r2SCAN+rVV10 predicts that RhHg4(110) surface [Im-3m, no. 229] has a surface energy γ of 0.86 J/m2.
r2SCAN+rVV10 gives VMnP(101) surface [Pnma, no. 62] a surface energy γ of 2.46 J/m2.
r2SCAN predicts that the (010) surface of caesium hydroxide (CsOH) [Cmc2_1, no. 36] has a surface energy γ of 0.11 J/m2.
r2SCAN predicts that PrIrH6(01-12) surface [R-3m, no. 166] has a surface energy γ of 0.44 J/m2.
r2SCAN gives Mn2CoSn3(010) surface [Cmmm, no. 65] a surface energy γ of 0.99 J/m2.
r2SCAN predicts that Nb5Re2Os(312) surface [I4/mmm, no. 139] has a surface energy γ of 3.13 J/m2.
r2SCAN predicts that the (311) surface of ScNi2 [Fd-3m] (no spin) has a surface energy γ of 2.06 J/m2.
r2SCAN+rVV10 predicts that the (100) surface of RbScTe2 [I4/mcm] has a surface energy γ of 0.26 J/m2.
PBEsol predicts that La3Mg3Ni2Ga(11-22) surface [P-62m, no. 189] (spin-paired calculation) has a surface energy γ of 1.06 J/m2.
r2SCAN gives the (11-20) surface of ScMg2Rh3 [P-3m1] a surface energy γ of 1.76 J/m2.
r2SCAN+rVV10 gives the (10-1) surface of Tl3ScIn2Se6 [C2/m] a surface energy γ of 0.38 J/m2.
r2SCAN predicts that the (101) surface of Sc2Ti3Ge4 [Pnma] has a surface energy γ of 1.55 J/m2.
r2SCAN+rVV10 gives Pd4Pt4Bi(110) surface [I4/mmm, no. 139] a surface energy γ of 1.82 J/m2.
r2SCAN+U+rVV10 predicts that the (100) surface of copper dinitrate (Cu(NO3)2) [P4_12_12, no. 92] has a surface energy γ of 0.43 J/m2.
r2SCAN+rVV10 predicts that orthorhombic indium(II) sulfide(101) surface has a surface energy γ of 0.47 J/m2.
r2SCAN gives the (100) surface of NiAl3 [C2/m] (no spin) a surface energy γ of 1.19 J/m2.
r2SCAN predicts that Zn15PtHf16O48(112) surface [P1, no. 1] has a surface energy γ of 1.46 J/m2.
r2SCAN gives the (110) surface of L12 Ni3Pt [Pm-3m] a surface energy γ of 2.26 J/m2.
r2SCAN gives GaAl(BO3)2(10-14) surface [R-3, no. 148] a surface energy γ of 0.96 J/m2.
r2SCAN predicts that the (110) surface of Zr3Ag2Zn2 [I4/mmm] has a surface energy γ of 1.58 J/m2.
r2SCAN+rVV10 gives Ba2SrAs2(100) surface [P2_1/c, no. 14] a surface energy γ of 0.63 J/m2.
r2SCAN+rVV10 predicts that In3AlAs4(210) surface [P-43m, no. 215] has a surface energy γ of 0.90 J/m2.
r2SCAN gives K2W3S4(111) surface [Pm-3m, no. 221] a surface energy γ of 0.32 J/m2.
r2SCAN+rVV10 predicts that the (100) surface of rock-salt CaSe [Fm-3m] has a surface energy γ of 0.56 J/m2.
r2SCAN+rVV10 gives RhOsSbTeS2(100) surface [P2_1, no. 4] a surface energy γ of 1.36 J/m2.
r2SCAN gives the (110) surface of GeV2O5 [Cmcm] a surface energy γ of 0.93 J/m2.
r2SCAN predicts that the (0001) surface of Ca2Ta3N6 [P63/mcm] has a surface energy γ of 1.81 J/m2.
r2SCAN+rVV10 predicts that In2GeTeSe(01-14) surface [P3m1, no. 156] (remark: may be polar) has a surface energy γ of 0.61 J/m2.
r2SCAN gives the (011) surface of NiPtCuIn [Pmmm] (no spin) a surface energy γ of 1.55 J/m2.
r2SCAN predicts that Ag2HgSiSe2S2(110) surface [C2, no. 5] has a surface energy γ of 0.30 J/m2.
r2SCAN predicts that the (11-26) surface of Zr3N [R-3c] has a surface energy γ of 2.02 J/m2.
r2SCAN predicts that Zr5In7Ga5Sn3(151) surface [Cccm, no. 66] has a surface energy γ of 1.00 J/m2.